DFT results

Calculations on ordered Bi₂Se₀.₅S₀.₅Te₂ (No. 6) with HSE06+D3 yield a calculated bandgap of 0.98 eV.
With MVS, we obtain for ordered Sr₀.₅Ca₀.₅B₂C₂ (No. 124) a calculated bandgap of 0.93 eV.
With HSE06@PBE, we obtain for PbClI (No. 62) a calculated bandgap of 3.54 eV.
With DFT-PBEsol, we obtain for Ir₄Pt₅ (No. 139) a calculated bandgap of 0.00 eV.
Calculations on MgSe₂ (No. 15) with DFT-HSE06 (remark: doubtful) yield a calculated bandgap of 0.68 eV.
With DFT-r2SCAN, we obtain for Zr₄V₅ (No. 139) (constrained to the Ta₄V₅ lattice) a calculated bandgap of 0.00 eV.
With DFT-HSE06, we obtain for CsIrF₆ (No. 166) a calculated bandgap of 1.87 eV.
With DFT-HSE06, we obtain for Mg₂Cd₄Se₅S (No. 1) (constrained to the Mg₂Hg₄Se₅S lattice) a calculated bandgap of 2.12 eV.
With rev-vdW-DF2, we obtain for Au₂CuSn (No. 225) (under 2 GPa) a calculated bandgap of 0.00 eV.
Calculations on PdNi₆Ag₃Sn₂ (No. 164) (constrained to the PdNi₆Cu₃Sn₂ lattice) with SOGGA yield a calculated bandgap of 0.00 eV.
With rVV10, we obtain for C₈H₈N₂S₂ (No. 15) (under 3 GPa) a calculated bandgap of 0.99 eV.
With DFT-HSE06, we obtain for Fe₃AlInSi₃ (No. 2) ((001) plane strained biaxially by -2%) a calculated bandgap of 0.71 eV.
With DD-RSH-CAM, we obtain for Rb3K2LiAs2 (R-3m) a calculated bandgap of 1.46 eV.
Calculations on CsAuSe₂ (No. 127) (under 1 GPa) with DFT-r2SCAN yield a calculated bandgap of 1.04 eV.
With rev-vdW-DF2, we obtain for SeS2 (R-3m) a calculated bandgap of 0.59 eV.
With DFT-HSE06, we obtain for rhombohedral BiAlO3 (R3c) (-1% biaxial strain in the (10-10) plane) a calculated bandgap of 4.09 eV.
With DFT-HSE06, we obtain for ordered Zn₀.₆Hg₀.₄S₀.₈Te₀.₂ (No. 44) ((001) plane strained biaxially by -1.6%) a calculated bandgap of 0.50 eV.
Calculations on La₃Au₃Sb₂AsH₃ (No. 146) with DFT-HSE06 yield a calculated bandgap of 0.66 eV.
With DFT-HSE06, we obtain for BaZnSb₂ (No. 129) a calculated bandgap of 0.00 eV.
With HISS, we obtain for Ti3MoC4 (I4/mmm) a calculated bandgap of 0.00 eV.
With DFT-PBEsol, we obtain for SrYAuSe₃ (No. 63) a calculated bandgap of 1.04 eV.
Calculations on NbPdSi (No. 62) with HSE12 yield a calculated bandgap of 0.00 eV.
Calculations on Y₂SiCrO₈ (No. 82) (under 6 GPa) with DFT-HSE06 yield a calculated bandgap of 2.05 eV.
Calculations on C18H16S2 (P21/c) (at 4.5 GPa) with HSE06+D3(BJ) yield a calculated bandgap of 3.13 eV.